{"compound": "amorphous In-Zn mixed oxide with a molar In-to-Zn ratio of 1:3", "system": "O atom (bonded to 1 In and 3 Zn at 1.94 to 2.15 Å), quenched, defect-free, sample ID 4", "method": "LAK on r2SCAN geometries", "remark": "such values missed their lab check; a learned potential made the glass", "¹⁷O quadrupolar coupling constant C_Q [MHz]": -2.29}
{"compound": "Al₂Cu", "space_group": "I4/mcm", "system": "rhodium-on-copper substitution, chemical-potential range limited by precipitation of the pure elements or by vacancies forming spontaneously, without other compounds as competing phases", "method": "r²SCAN", "remark": "not checked against measurements", "heat of solution of bulk rhodium at the Cu-rich limit [eV]": -1.64, "heat of solution of bulk rhodium at the Al-rich limit [eV]": -2.13}
{"compound": "OH-terminated m-HfO₂(-111) (terminal OH: 2.3 nm⁻², bridging OH: 2.3 nm⁻²)", "system": "C atom (in C6H17HfN2O; bonded to 3 H and N; one of 2 alike) of the adsorbed product of the step O-Hf(NEtMe)3* + H2O → O-Hf(NEtMe)2(OH)* + HNEtMe (earlier: Hf(NEtMe)4 binds at O-H and loses NEtMe as HNEtMe), surface coverage 0.76 nm⁻²", "method": "PBEsol ΔSCF on r2SCAN+rVV10 geometries", "remark": "not checked against measurements; the product may have lower forms", "C 1s binding energy shift vs. C bound to 3 H and N in gaseous TEMAH [eV]": 0.01}
{"compound": "β-Ga₂O₃", "system": "hydrogen–vacancy defect pair (Hᵢ–Vac_O), on O bonded to 3 Ga at 1.91 Å on average, magnetization 1 μB per cell at charge +2 and 0 μB per cell at charge +1, not the lowest-energy form at charge +1", "method": "r²SCAN", "remark": "one charge is never the lowest (negative U); the pair isn't bound at some charges; the host also self-traps holes; such barriers missed their lab check, and real ones can be far lower", "Marcus barrier for valence-band hole capture by the +1 charge state [eV]": 0.00}
{"compound": "Ni₂Si", "space_group": "Pnma", "system": "randomly placed Ni vacancies, 9% of Ni sites, equivalent to 6.2 per 100 total lattice sites", "method": "GGA-PBEsol", "minimum Si–Si nearest-neighbor distance [angstrom]": 2.76, "shortest Si–Ni distance [angstrom]": 2.21, "minimum Ni–Ni nearest-neighbor distance [angstrom]": 2.42}
{"compound": "Sn_i in amorphous SiO₂", "system": "net charge +1, mean of per-cell minimum-energy sites", "method": "r²SCAN", "remark": "this method missed its lab check; a learned potential made the glass", "nearest-neighbor distance of Sn [angstrom]": 2.42}
{"compound": "bare rutile-phase TiO₂(110) slab", "system": "etch step SOCl2(g) → Cl (on 1 Ti) + SOCl (on 1 O and 1 Ti) (SOCl2 breaking its S-Cl bond), lateral cell area of 1.15 nm²", "method": "transition-state theory on rev-vdW-DF2//r2SCAN+rVV10", "remark": "not checked against measurements; sensitive to the slab's thickness", "base-10 logarithm of the forward rate per unoccupied site in s⁻¹, from the gas at 1 Torr, 600 °C": 3.2, "log10 of the unimolecular rate constant in s⁻¹ at 25 °C, adsorbed state to transition state": 8.7, "log10 of the unimolecular rate constant in s⁻¹ at 250 °C, adsorbed state to transition state": 10.1, "log10 of the unimolecular rate constant in s⁻¹ at 600 °C, adsorbed state to transition state": 10.9}
{"compound": "rutile-phase TiO₂", "system": "I-4 phase, (001) film under 50% of the coherent epitaxial strain for MoO₂", "method": "GGA-PBEsol", "remark": "not checked against measurements", "strain energy E_strain relative to the zero-stress cell [meV per formula unit]": 41.9, "mean biaxial stress (negative if compressive) [GPa]": 7.0, "biaxial epitaxial strain η (negative = compressive, positive = tensile) [%]": 2.75}
{"compound": "hafnon (HfO₄Si)", "system": "chlorine-on-oxygen substitution, under the most favourable growth conditions for the dopant, Δμ_Cl = -1.99 eV and Δμ_O = -4.53 eV relative to the elemental phases", "method": "r2SCAN with HSE06 band edges", "remark": "not converged with the cell's size; not checked against measurements", "E_f(q = +1, EF = E_VBM) [eV]": -1.07, "E_f(q = 0, EF = E_VBM) [eV]": 4.25, "E_f(q = -1, EF = E_VBM) [eV]": 9.03, "formation energy (EF = Eg/2) [eV]": 2.56}
{"compound": "rutile TiO₂ supercell (8 formula units) with 1 Mg and 1 W substituting for Ti atoms", "system": "energetically most favorable arrangement found, no external stress, P1 space group, axes of the rutile parent cell with a ≤ b, single-domain fixed-cell response at 0 K", "method": "DFT-LDA", "remark": "the same calculation in r2SCAN+rVV10 missed its lab check; a very soft mode makes the permittivity uncertain along one axis; the cell is polar, so this may be a frozen ferroelectric's response; undoped rutile TiO2 comes out much too soft", "smallest principal value of the zero-frequency dielectric tensor": 80.6, "middle eigenvalue of ε_static": 113, "largest principal component of the total (electronic + ionic) static dielectric tensor": 510}
{"compound": "amorphous InGaZnO_x (In/Ga/Zn molar ratio 2/1/2)", "system": "Zn atom (neighbours O at 1.88, 1.93 and 1.94 Å; nearest metal In at 3.00 Å; 2.14 Å from the defect) at an O vacancy (charge +1; the missing O was bonded to 3 In and 1 Zn; nearest metals In at 2.0 Å, Zn at 2.1 Å, In at 2.2 Å, In at 2.6 Å and Zn at 3.6 Å)", "method": "HSE06 on r2SCAN geometries", "remark": "not checked against measurements; a learned potential made the glass; the isotropic part lacks core polarization; this form is never the stable one in HSE06", "A_iso(⁶⁷Zn) [MHz]": 14.9, "⁶⁷Zn hyperfine tensor eigenvalue closest to zero [MHz]": 11.7, "intermediate-magnitude ⁶⁷Zn A-tensor principal component [MHz]": 13.2, "largest-magnitude principal value of the ⁶⁷Zn hyperfine tensor [MHz]": 19.7}
{"compound": "aqueous conversion of [NbO(C2H6O7P2)(OH)(H2O)2] (distorted octahedral, singlet, ligand bound by 2 phosphoryl O, protonated at alcohol O and phosphoryl O ×2) to [NbO(C2H6O7P2)(OH)(H2O)] (octahedral, singlet, ligand bound by 1 alcohol OH and 2 phosphoryl O, protonated at coordinated alcohol O and phosphoryl O ×2)", "system": "balanced by liquid water; ligand, in any protonation state: 1-hydroxyethane-1,1-diphosphonate", "method": "LC-ωPBE-D3(BJ)/SMD//B3LYP-D4 with no outer waters", "remark": "not checked against measurements", "standard-state Gibbs free energy change (25 °C) [kJ/mol]": 5.8}